the (11-2) Ta1 W1 surface [Cm] (terminated by Ta1 W1 over Ta1 W1) was studied in r2SCAN meta-GGA, where its work function equals 4.8 eV.